Relaxed structures from a DFT study of the reaction SiHCl2* → SiCl2* + H* (decomposition of an adsorbed fragment; the group's H moves to a surface Si atom that is three or more bonds from its site, and its Si atom bonds to a surface Si atom that is bonded to its site) at neighbouring atoms of two dimers in one row (Si-SiHCl2 and Si-H) on otherwise clean Si(001)-2×1

They can include metastable forms and reference structures, such as a clean host or a free molecule. Learned potentials proposed many of the starting structures, and made any amorphous part.

A slab (Cl2H34Si113), relaxed in r2SCAN+rVV10 with the first 64 atoms held:
149
Lattice="15.3748 0 0 0 15.3748 0 0 0 25" pbc="T T F"
H 1.922 0.789 6
H 5.766 0.789 6
H 9.609 0.789 6
H 13.453 0.789 6
H 1.922 3.055 6
H 5.766 3.055 6
H 9.609 3.055 6
H 13.453 3.055 6
H 1.922 4.633 6
H 5.766 4.633 6
H 9.609 4.633 6
H 13.453 4.633 6
H 1.922 6.899 6
H 5.766 6.899 6
H 9.609 6.899 6
H 13.453 6.899 6
H 1.922 8.476 6
H 5.766 8.476 6
H 9.609 8.476 6
H 13.453 8.476 6
H 1.922 10.742 6
H 5.766 10.742 6
H 9.609 10.742 6
H 13.453 10.742 6
H 1.922 12.32 6
H 5.766 12.32 6
H 9.609 12.32 6
H 13.453 12.32 6
H 1.922 14.586 6
H 5.766 14.586 6
H 9.609 14.586 6
H 13.453 14.586 6
Si 1.922 1.922 6.968
Si 5.766 1.922 6.968
Si 9.609 1.922 6.968
Si 13.453 1.922 6.968
Si 1.922 5.766 6.968
Si 5.766 5.766 6.968
Si 9.609 5.766 6.968
Si 13.453 5.766 6.968
Si 1.922 9.609 6.968
Si 5.766 9.609 6.968
Si 9.609 9.609 6.968
Si 13.453 9.609 6.968
Si 1.922 13.453 6.968
Si 5.766 13.453 6.968
Si 9.609 13.453 6.968
Si 13.453 13.453 6.968
Si 0 1.922 8.327
Si 3.844 1.922 8.327
Si 7.687 1.922 8.327
Si 11.531 1.922 8.327
Si 0 5.766 8.327
Si 3.844 5.766 8.327
Si 7.687 5.766 8.327
Si 11.531 5.766 8.327
Si 0 9.609 8.327
Si 3.844 9.609 8.327
Si 7.687 9.609 8.327
Si 11.531 9.609 8.327
Si 0 13.453 8.327
Si 3.844 13.453 8.327
Si 7.687 13.453 8.327
Si 11.531 13.453 8.327
Si 3.873 0.003 9.696
Si 7.646 0.005 9.706
Si 11.526 0.007 9.706
Si 15.312 0.001 9.679
Si 3.894 3.837 9.669
Si 7.667 3.841 9.676
Si 11.597 3.831 9.672
Si 15.359 3.84 9.682
Si 3.863 7.694 9.677
Si 7.641 7.692 9.681
Si 11.572 7.701 9.666
Si 15.33 7.69 9.671
Si 3.9 11.527 9.684
Si 7.66 11.527 9.687
Si 11.56 11.523 9.701
Si 15.347 11.53 9.688
Si 1.951 3.84 10.939
Si 9.64 3.811 10.918
Si 1.901 7.685 10.939
Si 9.617 7.727 10.919
Si 1.944 11.53 10.94
Si 1.892 15.372 10.936
Si 9.578 0.026 11.027
Si 9.598 11.507 10.983
Si 13.424 0.001 11.135
Si 5.773 3.831 11.111
Si 13.482 3.836 11.131
Si 5.74 7.703 11.122
Si 13.451 7.695 11.114
Si 5.784 11.522 11.146
Si 13.463 11.528 11.143
Si 5.757 0.01 11.166
Si 9.706 5.768 12.127
Si 1.913 1.916 12.264
Si 1.942 5.762 12.264
Si 1.918 9.607 12.266
Si 9.573 9.586 12.332
Si 9.589 13.435 12.293
Si 1.915 13.452 12.266
Si 9.571 1.973 12.367
Si 13.458 1.92 12.549
Si 5.741 5.763 12.474
Si 13.499 5.773 12.504
Si 13.457 9.6 12.542
Si 13.456 13.454 12.543
Si 5.758 1.948 12.579
Si 5.763 9.598 12.57
Si 5.752 13.445 12.552
Si 7.86 5.774 13.491
Si 11.463 5.778 13.689
Si 0.102 1.801 13.802
Si 3.72 2.031 13.804
Si 11.44 1.964 13.822
Si 3.756 5.655 13.802
Si 0.123 5.874 13.786
Si 0.106 9.49 13.803
Si 11.424 9.59 13.785
Si 3.729 9.716 13.803
Si 3.727 13.341 13.803
Si 7.778 13.423 13.798
Si 11.421 13.422 13.777
Si 0.103 13.558 13.802
Si 7.752 2.026 13.911
Si 7.767 9.55 13.883
Si 0.98 3.837 14.518
Si 2.862 7.68 14.537
Si 0.982 11.524 14.535
Si 2.846 15.372 14.536
Si 8.431 0.012 14.901
Si 10.729 0.003 14.855
Si 10.807 3.922 14.931
Si 8.419 4.063 14.999
Si 8.436 7.512 14.961
Si 10.833 7.639 14.959
Si 8.391 11.51 15.047
Si 10.787 11.507 14.968
Si 3.194 3.845 15.252
Si 0.635 7.676 15.263
Si 3.205 11.528 15.264
Si 0.622 15.368 15.267
H 11.365 7.591 16.351
H 7.881 11.549 16.447
Si 7.841 5.819 16.548
Cl 5.801 5.867 16.891
Cl 8.783 5.825 18.381

A slab (Cl2H34Si113), relaxed in r2SCAN+rVV10 with the first 64 atoms held:
149
Lattice="15.3748 0 0 0 15.3748 0 0 0 25" pbc="T T F"
H 1.922 0.789 6
H 5.766 0.789 6
H 9.609 0.789 6
H 13.453 0.789 6
H 1.922 3.055 6
H 5.766 3.055 6
H 9.609 3.055 6
H 13.453 3.055 6
H 1.922 4.633 6
H 5.766 4.633 6
H 9.609 4.633 6
H 13.453 4.633 6
H 1.922 6.899 6
H 5.766 6.899 6
H 9.609 6.899 6
H 13.453 6.899 6
H 1.922 8.476 6
H 5.766 8.476 6
H 9.609 8.476 6
H 13.453 8.476 6
H 1.922 10.742 6
H 5.766 10.742 6
H 9.609 10.742 6
H 13.453 10.742 6
H 1.922 12.32 6
H 5.766 12.32 6
H 9.609 12.32 6
H 13.453 12.32 6
H 1.922 14.586 6
H 5.766 14.586 6
H 9.609 14.586 6
H 13.453 14.586 6
Si 1.922 1.922 6.968
Si 5.766 1.922 6.968
Si 9.609 1.922 6.968
Si 13.453 1.922 6.968
Si 1.922 5.766 6.968
Si 5.766 5.766 6.968
Si 9.609 5.766 6.968
Si 13.453 5.766 6.968
Si 1.922 9.609 6.968
Si 5.766 9.609 6.968
Si 9.609 9.609 6.968
Si 13.453 9.609 6.968
Si 1.922 13.453 6.968
Si 5.766 13.453 6.968
Si 9.609 13.453 6.968
Si 13.453 13.453 6.968
Si 0 1.922 8.327
Si 3.844 1.922 8.327
Si 7.687 1.922 8.327
Si 11.531 1.922 8.327
Si 0 5.766 8.327
Si 3.844 5.766 8.327
Si 7.687 5.766 8.327
Si 11.531 5.766 8.327
Si 0 9.609 8.327
Si 3.844 9.609 8.327
Si 7.687 9.609 8.327
Si 11.531 9.609 8.327
Si 0 13.453 8.327
Si 3.844 13.453 8.327
Si 7.687 13.453 8.327
Si 11.531 13.453 8.327
Si 3.873 0.003 9.696
Si 7.645 0.004 9.706
Si 11.527 0.007 9.705
Si 15.312 0 9.678
Si 3.893 3.837 9.667
Si 7.667 3.841 9.678
Si 11.596 3.832 9.673
Si 15.359 3.84 9.682
Si 3.865 7.694 9.677
Si 7.645 7.691 9.685
Si 11.573 7.701 9.666
Si 15.331 7.69 9.671
Si 3.899 11.527 9.683
Si 7.655 11.527 9.684
Si 11.56 11.523 9.701
Si 15.347 11.531 9.687
Si 1.95 3.838 10.939
Si 9.641 3.813 10.922
Si 1.903 7.685 10.939
Si 9.623 7.724 10.925
Si 1.943 11.528 10.94
Si 1.892 15.37 10.936
Si 9.578 0.023 11.024
Si 9.594 11.511 10.976
Si 13.425 0 11.134
Si 5.771 3.829 11.109
Si 13.481 3.836 11.131
Si 5.742 7.704 11.124
Si 13.452 7.697 11.114
Si 5.782 11.522 11.144
Si 13.462 11.531 11.142
Si 5.757 0.009 11.168
Si 9.706 5.767 12.142
Si 1.911 1.915 12.264
Si 1.943 5.761 12.263
Si 1.918 9.606 12.267
Si 9.572 9.585 12.326
Si 9.59 13.437 12.29
Si 1.914 13.45 12.265
Si 9.568 1.97 12.362
Si 13.456 1.919 12.548
Si 5.736 5.761 12.471
Si 13.504 5.774 12.503
Si 13.459 9.602 12.539
Si 13.451 13.456 12.546
Si 5.757 1.948 12.578
Si 5.763 9.602 12.572
Si 5.752 13.442 12.554
Si 7.849 5.769 13.491
Si 11.479 5.774 13.705
Si 0.101 1.801 13.803
Si 3.719 2.034 13.804
Si 11.435 1.958 13.814
Si 3.754 5.657 13.801
Si 0.126 5.876 13.786
Si 0.105 9.491 13.804
Si 11.423 9.615 13.775
Si 3.729 9.718 13.805
Si 3.725 13.341 13.803
Si 7.781 13.419 13.798
Si 11.412 13.425 13.779
Si 0.101 13.557 13.802
Si 7.751 2.026 13.909
Si 7.77 9.557 13.882
Si 2.845 -0.001 14.535
Si 0.98 3.837 14.518
Si 2.862 7.683 14.537
Si 0.982 11.525 14.535
Si 8.433 0.011 14.899
Si 10.736 0.003 14.868
Si 10.811 3.913 14.934
Si 10.812 7.657 14.897
Si 8.421 4.061 14.998
Si 8.429 7.514 14.956
Si 10.811 11.516 15.022
Si 8.402 11.511 15.051
Si 3.193 3.847 15.251
Si 0.634 7.677 15.264
Si 3.203 11.53 15.264
Si 0.622 15.367 15.267
H 7.888 11.549 16.45
H 11.367 11.516 16.406
Si 7.85 5.819 16.548
Cl 5.81 5.864 16.893
Cl 8.796 5.828 18.379

A slab (Cl2H34Si113), relaxed in r2SCAN+rVV10 with the first 64 atoms held:
149
Lattice="15.3748 0 0 0 15.3748 0 0 0 25" pbc="T T F"
H 1.922 0.789 6
H 5.766 0.789 6
H 9.609 0.789 6
H 13.453 0.789 6
H 1.922 3.055 6
H 5.766 3.055 6
H 9.609 3.055 6
H 13.453 3.055 6
H 1.922 4.633 6
H 5.766 4.633 6
H 9.609 4.633 6
H 13.453 4.633 6
H 1.922 6.899 6
H 5.766 6.899 6
H 9.609 6.899 6
H 13.453 6.899 6
H 1.922 8.476 6
H 5.766 8.476 6
H 9.609 8.476 6
H 13.453 8.476 6
H 1.922 10.742 6
H 5.766 10.742 6
H 9.609 10.742 6
H 13.453 10.742 6
H 1.922 12.32 6
H 5.766 12.32 6
H 9.609 12.32 6
H 13.453 12.32 6
H 1.922 14.586 6
H 5.766 14.586 6
H 9.609 14.586 6
H 13.453 14.586 6
Si 1.922 1.922 6.968
Si 5.766 1.922 6.968
Si 9.609 1.922 6.968
Si 13.453 1.922 6.968
Si 1.922 5.766 6.968
Si 5.766 5.766 6.968
Si 9.609 5.766 6.968
Si 13.453 5.766 6.968
Si 1.922 9.609 6.968
Si 5.766 9.609 6.968
Si 9.609 9.609 6.968
Si 13.453 9.609 6.968
Si 1.922 13.453 6.968
Si 5.766 13.453 6.968
Si 9.609 13.453 6.968
Si 13.453 13.453 6.968
Si 0 1.922 8.327
Si 3.844 1.922 8.327
Si 7.687 1.922 8.327
Si 11.531 1.922 8.327
Si 0 5.766 8.327
Si 3.844 5.766 8.327
Si 7.687 5.766 8.327
Si 11.531 5.766 8.327
Si 0 9.609 8.327
Si 3.844 9.609 8.327
Si 7.687 9.609 8.327
Si 11.531 9.609 8.327
Si 0 13.453 8.327
Si 3.844 13.453 8.327
Si 7.687 13.453 8.327
Si 11.531 13.453 8.327
Si 3.865 0 9.688
Si 11.562 0 9.681
Si 15.319 0.001 9.678
Si 3.893 3.843 9.674
Si 7.665 3.845 9.679
Si 11.581 3.843 9.689
Si 15.346 3.842 9.687
Si 3.869 7.687 9.692
Si 7.644 7.69 9.693
Si 11.55 7.687 9.69
Si 15.316 7.686 9.681
Si 3.894 11.532 9.674
Si 7.657 11.529 9.675
Si 11.58 11.532 9.686
Si 15.348 11.533 9.686
Si 7.645 15.373 9.687
Si 1.895 0 10.942
Si 1.944 3.843 10.938
Si 1.895 7.687 10.941
Si 1.945 11.531 10.938
Si 9.613 11.522 10.935
Si 9.604 15.365 10.95
Si 9.618 3.851 10.95
Si 9.595 7.699 10.971
Si 13.442 0.003 11.137
Si 5.781 3.844 11.118
Si 5.755 7.69 11.15
Si 13.433 7.681 11.14
Si 5.778 11.531 11.122
Si 13.469 11.539 11.144
Si 5.754 15.373 11.136
Si 13.47 3.836 11.151
Si 1.923 1.924 12.267
Si 9.671 1.92 12.262
Si 1.921 5.763 12.266
Si 9.639 5.768 12.284
Si 1.925 9.61 12.266
Si 9.618 9.626 12.281
Si 9.646 13.437 12.258
Si 1.925 13.451 12.267
Si 5.749 1.93 12.529
Si 5.75 5.748 12.539
Si 5.761 9.625 12.547
Si 13.466 9.61 12.537
Si 5.758 13.449 12.535
Si 13.442 1.912 12.563
Si 13.452 5.759 12.555
Si 13.45 13.464 12.551
Si 0.105 1.814 13.801
Si 7.786 1.923 13.768
Si 11.415 1.911 13.825
Si 3.736 2.037 13.804
Si 3.732 5.652 13.804
Si 11.422 5.668 13.806
Si 7.784 5.766 13.783
Si 0.107 5.869 13.802
Si 0.111 9.501 13.8
Si 11.436 9.65 13.773
Si 3.737 9.724 13.802
Si 7.804 9.663 13.774
Si 3.74 13.341 13.801
Si 7.802 13.41 13.759
Si 11.417 13.508 13.795
Si 0.106 13.563 13.8
Si 2.865 0 14.533
Si 0.992 3.84 14.539
Si 2.859 7.69 14.533
Si 0.989 11.534 14.536
Si 8.812 15.359 14.531
Si 8.827 3.84 14.567
Si 8.406 7.71 14.917
Si 10.872 7.674 14.904
Si 8.455 11.546 15.031
Si 10.861 11.569 15.009
Si 11.007 0.008 15.204
Si 11.029 3.801 15.22
Si 0.644 0 15.254
Si 3.218 3.844 15.274
Si 0.637 7.685 15.256
Si 3.215 11.533 15.266
H 7.877 11.587 16.402
H 11.406 11.569 16.396
Si 9.647 7.692 16.867
Cl 9.584 6.02 18.046
Cl 9.638 9.37 18.047

A slab (Cl2H34Si113), relaxed in r2SCAN+rVV10 with the first 64 atoms held:
149
Lattice="15.3748 0 0 0 15.3748 0 0 0 25" pbc="T T F"
H 1.922 0.789 6
H 5.766 0.789 6
H 9.609 0.789 6
H 13.453 0.789 6
H 1.922 3.055 6
H 5.766 3.055 6
H 9.609 3.055 6
H 13.453 3.055 6
H 1.922 4.633 6
H 5.766 4.633 6
H 9.609 4.633 6
H 13.453 4.633 6
H 1.922 6.899 6
H 5.766 6.899 6
H 9.609 6.899 6
H 13.453 6.899 6
H 1.922 8.476 6
H 5.766 8.476 6
H 9.609 8.476 6
H 13.453 8.476 6
H 1.922 10.742 6
H 5.766 10.742 6
H 9.609 10.742 6
H 13.453 10.742 6
H 1.922 12.32 6
H 5.766 12.32 6
H 9.609 12.32 6
H 13.453 12.32 6
H 1.922 14.586 6
H 5.766 14.586 6
H 9.609 14.586 6
H 13.453 14.586 6
Si 1.922 1.922 6.968
Si 5.766 1.922 6.968
Si 9.609 1.922 6.968
Si 13.453 1.922 6.968
Si 1.922 5.766 6.968
Si 5.766 5.766 6.968
Si 9.609 5.766 6.968
Si 13.453 5.766 6.968
Si 1.922 9.609 6.968
Si 5.766 9.609 6.968
Si 9.609 9.609 6.968
Si 13.453 9.609 6.968
Si 1.922 13.453 6.968
Si 5.766 13.453 6.968
Si 9.609 13.453 6.968
Si 13.453 13.453 6.968
Si 0 1.922 8.327
Si 3.844 1.922 8.327
Si 7.687 1.922 8.327
Si 11.531 1.922 8.327
Si 0 5.766 8.327
Si 3.844 5.766 8.327
Si 7.687 5.766 8.327
Si 11.531 5.766 8.327
Si 0 9.609 8.327
Si 3.844 9.609 8.327
Si 7.687 9.609 8.327
Si 11.531 9.609 8.327
Si 0 13.453 8.327
Si 3.844 13.453 8.327
Si 7.687 13.453 8.327
Si 11.531 13.453 8.327
Si 3.871 0.003 9.694
Si 7.635 0.003 9.701
Si 11.522 0.006 9.705
Si 15.313 0 9.677
Si 3.899 3.836 9.671
Si 7.669 3.84 9.679
Si 11.603 3.832 9.669
Si 15.364 3.84 9.682
Si 3.862 7.694 9.675
Si 7.64 7.692 9.682
Si 11.571 7.701 9.667
Si 15.329 7.69 9.672
Si 3.905 11.529 9.687
Si 7.662 11.529 9.691
Si 11.563 11.523 9.701
Si 15.349 11.531 9.688
Si 1.954 3.839 10.941
Si 9.65 3.814 10.914
Si 1.901 7.686 10.938
Si 9.617 7.725 10.921
Si 1.947 11.53 10.942
Si 1.891 15.371 10.936
Si 9.567 0.022 11.016
Si 9.604 11.508 10.986
Si 13.422 0 11.128
Si 5.778 3.824 11.119
Si 13.485 3.838 11.128
Si 5.737 7.704 11.119
Si 13.448 7.696 11.116
Si 13.463 11.528 11.143
Si 5.749 0.009 11.167
Si 5.789 11.529 11.155
Si 9.705 5.766 12.133
Si 1.914 1.915 12.265
Si 1.941 5.763 12.263
Si 1.917 9.606 12.267
Si 9.568 9.586 12.333
Si 9.561 13.439 12.299
Si 1.917 13.453 12.267
Si 9.547 1.971 12.352
Si 13.461 1.917 12.539
Si 5.738 5.764 12.469
Si 13.499 5.772 12.506
Si 13.455 9.602 12.546
Si 13.459 13.459 12.539
Si 5.771 1.938 12.588
Si 5.761 9.597 12.568
Si 5.764 13.453 12.566
Si 7.853 5.769 13.489
Si 11.463 5.779 13.696
Si 0.101 1.8 13.802
Si 3.724 2.026 13.803
Si 11.439 1.978 13.804
Si 3.755 5.656 13.799
Si 0.123 5.877 13.786
Si 0.105 9.49 13.804
Si 11.418 9.594 13.786
Si 3.728 9.715 13.803
Si 3.73 13.346 13.805
Si 11.427 13.414 13.782
Si 7.785 13.496 13.831
Si 0.104 13.559 13.804
Si 7.769 1.943 13.927
Si 7.761 9.552 13.883
Si 0.978 3.837 14.515
Si 2.862 7.681 14.538
Si 0.981 11.524 14.535
Si 2.845 15.373 14.544
Si 10.466 0.013 14.57
Si 10.764 3.92 14.914
Si 8.377 4.032 14.982
Si 8.43 7.508 14.963
Si 10.826 7.642 14.964
Si 8.352 11.533 15.034
Si 10.75 11.511 14.962
Si 8.26 0.004 15.217
Si 3.191 3.843 15.244
Si 0.634 7.677 15.265
Si 3.203 11.53 15.26
Si 0.618 15.368 15.272
H 11.359 7.596 16.356
H 7.867 11.549 16.443
Si 7.835 5.798 16.536
Cl 5.793 5.868 16.88
Cl 8.773 5.796 18.372

A slab (Cl2H34Si113), relaxed in r2SCAN+rVV10 with the first 64 atoms held:
149
Lattice="15.3748 0 0 0 15.3748 0 0 0 25" pbc="T T F"
H 1.922 0.789 6
H 5.766 0.789 6
H 9.609 0.789 6
H 13.453 0.789 6
H 1.922 3.055 6
H 5.766 3.055 6
H 9.609 3.055 6
H 13.453 3.055 6
H 1.922 4.633 6
H 5.766 4.633 6
H 9.609 4.633 6
H 13.453 4.633 6
H 1.922 6.899 6
H 5.766 6.899 6
H 9.609 6.899 6
H 13.453 6.899 6
H 1.922 8.476 6
H 5.766 8.476 6
H 9.609 8.476 6
H 13.453 8.476 6
H 1.922 10.742 6
H 5.766 10.742 6
H 9.609 10.742 6
H 13.453 10.742 6
H 1.922 12.32 6
H 5.766 12.32 6
H 9.609 12.32 6
H 13.453 12.32 6
H 1.922 14.586 6
H 5.766 14.586 6
H 9.609 14.586 6
H 13.453 14.586 6
Si 1.922 1.922 6.968
Si 5.766 1.922 6.968
Si 9.609 1.922 6.968
Si 13.453 1.922 6.968
Si 1.922 5.766 6.968
Si 5.766 5.766 6.968
Si 9.609 5.766 6.968
Si 13.453 5.766 6.968
Si 1.922 9.609 6.968
Si 5.766 9.609 6.968
Si 9.609 9.609 6.968
Si 13.453 9.609 6.968
Si 1.922 13.453 6.968
Si 5.766 13.453 6.968
Si 9.609 13.453 6.968
Si 13.453 13.453 6.968
Si 0 1.922 8.327
Si 3.844 1.922 8.327
Si 7.687 1.922 8.327
Si 11.531 1.922 8.327
Si 0 5.766 8.327
Si 3.844 5.766 8.327
Si 7.687 5.766 8.327
Si 11.531 5.766 8.327
Si 0 9.609 8.327
Si 3.844 9.609 8.327
Si 7.687 9.609 8.327
Si 11.531 9.609 8.327
Si 0 13.453 8.327
Si 3.844 13.453 8.327
Si 7.687 13.453 8.327
Si 11.531 13.453 8.327
Si 3.871 0.003 9.695
Si 7.634 0.003 9.701
Si 11.523 0.007 9.704
Si 15.312 0 9.677
Si 3.898 3.835 9.669
Si 7.669 3.84 9.679
Si 11.601 3.833 9.67
Si 15.363 3.841 9.682
Si 3.865 7.695 9.676
Si 7.647 7.69 9.688
Si 11.572 7.7 9.668
Si 15.329 7.69 9.673
Si 3.903 11.529 9.686
Si 7.655 11.528 9.685
Si 11.562 11.522 9.7
Si 15.349 11.531 9.688
Si 1.954 3.839 10.94
Si 9.649 3.816 10.918
Si 1.903 7.686 10.938
Si 9.625 7.722 10.933
Si 1.946 11.53 10.942
Si 1.891 15.371 10.936
Si 9.568 0.02 11.013
Si 9.597 11.506 10.974
Si 13.422 0.001 11.128
Si 5.776 3.822 11.116
Si 13.484 3.839 11.129
Si 5.74 7.705 11.122
Si 13.449 7.698 11.117
Si 13.463 11.531 11.142
Si 5.75 0.008 11.169
Si 5.786 11.529 11.153
Si 9.707 5.764 12.153
Si 1.912 1.915 12.264
Si 9.544 1.969 12.349
Si 1.943 5.763 12.262
Si 1.917 9.606 12.267
Si 9.569 9.585 12.331
Si 9.562 13.435 12.285
Si 1.915 13.453 12.268
Si 13.46 1.918 12.539
Si 5.733 5.76 12.466
Si 13.504 5.774 12.507
Si 13.456 9.605 12.544
Si 13.452 13.46 12.54
Si 5.77 1.939 12.589
Si 5.763 9.602 12.569
Si 5.766 13.45 12.567
Si 7.842 5.762 13.491
Si 11.482 5.777 13.717
Si 0.1 1.801 13.803
Si 3.722 2.026 13.802
Si 11.436 1.981 13.801
Si 3.754 5.655 13.8
Si 0.127 5.878 13.786
Si 0.105 9.492 13.803
Si 11.418 9.625 13.78
Si 3.729 9.717 13.803
Si 3.73 13.345 13.804
Si 11.411 13.414 13.772
Si 7.793 13.488 13.826
Si 0.099 13.559 13.804
Si 7.767 1.947 13.927
Si 7.764 9.56 13.883
Si 0.979 3.837 14.516
Si 2.863 7.681 14.537
Si 0.981 11.526 14.534
Si 2.843 15.372 14.542
Si 10.463 0.017 14.564
Si 10.769 3.917 14.926
Si 10.802 7.662 14.895
Si 8.378 4.033 14.987
Si 8.42 7.511 14.955
Si 8.368 11.535 15.039
Si 10.776 11.523 15.026
Si 8.262 0.002 15.208
Si 3.192 3.842 15.246
Si 0.636 7.678 15.264
Si 3.202 11.53 15.261
Si 0.617 15.369 15.27
H 11.344 11.542 16.404
H 7.872 11.555 16.445
Si 7.84 5.805 16.538
Cl 5.799 5.872 16.882
Cl 8.782 5.806 18.372

A slab (Cl2H34Si113), relaxed in r2SCAN+rVV10 with the first 64 atoms held:
149
Lattice="15.3748 0 0 0 15.3748 0 0 0 25" pbc="T T F"
H 1.922 0.789 6
H 5.766 0.789 6
H 9.609 0.789 6
H 13.453 0.789 6
H 1.922 3.055 6
H 5.766 3.055 6
H 9.609 3.055 6
H 13.453 3.055 6
H 1.922 4.633 6
H 5.766 4.633 6
H 9.609 4.633 6
H 13.453 4.633 6
H 1.922 6.899 6
H 5.766 6.899 6
H 9.609 6.899 6
H 13.453 6.899 6
H 1.922 8.476 6
H 5.766 8.476 6
H 9.609 8.476 6
H 13.453 8.476 6
H 1.922 10.742 6
H 5.766 10.742 6
H 9.609 10.742 6
H 13.453 10.742 6
H 1.922 12.32 6
H 5.766 12.32 6
H 9.609 12.32 6
H 13.453 12.32 6
H 1.922 14.586 6
H 5.766 14.586 6
H 9.609 14.586 6
H 13.453 14.586 6
Si 1.922 1.922 6.968
Si 5.766 1.922 6.968
Si 9.609 1.922 6.968
Si 13.453 1.922 6.968
Si 1.922 5.766 6.968
Si 5.766 5.766 6.968
Si 9.609 5.766 6.968
Si 13.453 5.766 6.968
Si 1.922 9.609 6.968
Si 5.766 9.609 6.968
Si 9.609 9.609 6.968
Si 13.453 9.609 6.968
Si 1.922 13.453 6.968
Si 5.766 13.453 6.968
Si 9.609 13.453 6.968
Si 13.453 13.453 6.968
Si 0 1.922 8.327
Si 3.844 1.922 8.327
Si 7.687 1.922 8.327
Si 11.531 1.922 8.327
Si 0 5.766 8.327
Si 3.844 5.766 8.327
Si 7.687 5.766 8.327
Si 11.531 5.766 8.327
Si 0 9.609 8.327
Si 3.844 9.609 8.327
Si 7.687 9.609 8.327
Si 11.531 9.609 8.327
Si 0 13.453 8.327
Si 3.844 13.453 8.327
Si 7.687 13.453 8.327
Si 11.531 13.453 8.327
Si 3.866 0.001 9.687
Si 7.63 -0.001 9.686
Si 11.548 0.001 9.684
Si 15.318 0.002 9.677
Si 3.902 3.841 9.677
Si 7.671 3.842 9.683
Si 11.589 3.844 9.685
Si 15.355 3.843 9.685
Si 3.866 7.687 9.688
Si 7.642 7.69 9.693
Si 11.549 7.687 9.689
Si 15.312 7.686 9.683
Si 3.901 11.533 9.677
Si 7.662 11.531 9.678
Si 11.586 11.53 9.681
Si 15.357 11.531 9.684
Si 1.894 0.001 10.939
Si 1.95 3.844 10.939
Si 9.633 3.846 10.949
Si 1.893 7.687 10.94
Si 1.951 11.533 10.94
Si 9.626 11.525 10.934
Si 9.595 7.697 10.97
Si 9.585 15.37 10.95
Si 13.432 0.007 11.128
Si 5.788 3.832 11.128
Si 13.478 3.844 11.143
Si 5.749 7.689 11.143
Si 13.428 7.682 11.144
Si 5.783 11.541 11.131
Si 13.476 11.531 11.134
Si 5.743 15.373 11.147
Si 1.924 1.922 12.266
Si 9.609 1.92 12.277
Si 1.919 5.765 12.267
Si 9.638 5.762 12.277
Si 1.922 9.61 12.266
Si 9.612 9.626 12.281
Si 9.578 13.44 12.253
Si 1.925 13.455 12.267
Si 13.456 1.919 12.548
Si 5.745 5.748 12.53
Si 5.755 9.623 12.537
Si 13.461 9.613 12.544
Si 13.468 13.461 12.527
Si 5.768 1.923 12.555
Si 13.447 5.758 12.559
Si 5.775 13.453 12.556
Si 11.426 13.424 13.743
Si 0.109 1.813 13.802
Si 7.795 1.805 13.819
Si 3.737 2.029 13.804
Si 11.432 2.028 13.808
Si 3.732 5.653 13.804
Si 11.412 5.661 13.807
Si 7.779 5.754 13.763
Si 0.104 5.871 13.802
Si 0.108 9.499 13.801
Si 3.736 9.721 13.801
Si 7.792 9.661 13.766
Si 11.425 9.652 13.78
Si 3.742 13.347 13.8
Si 7.814 13.511 13.795
Si 0.109 13.563 13.8
Si 10.494 0.03 14.534
Si 0.992 3.843 14.537
Si 2.858 7.688 14.534
Si 0.989 11.531 14.533
Si 2.855 15.373 14.538
Si 8.738 3.792 14.572
Si 8.397 7.701 14.901
Si 10.863 7.669 14.903
Si 8.377 11.573 15.009
Si 10.783 11.554 15.022
Si 8.283 15.347 15.243
Si 0.63 0 15.263
Si 3.215 3.84 15.267
Si 10.959 3.835 15.267
Si 0.633 7.685 15.26
Si 3.211 11.535 15.259
H 7.833 11.571 16.396
H 11.362 11.604 16.393
Si 9.624 7.686 16.858
Cl 9.557 6.018 18.044
Cl 9.62 9.369 18.031
